Simulation summary

Within MACE-MPA-0 (machine-learned potential), ZnAuSb in No. 186 is found to have a C$_{44}$ of 7.97 GPa, a Poisson's ratio (Hill) of 0.425, a polycrystalline P-wave velocity of 2.779 km s⁻¹, a v$_{t}$ (polycrystal) of 1.006 km s⁻¹ and a Debye temperature from elastic constants of 120.5 K.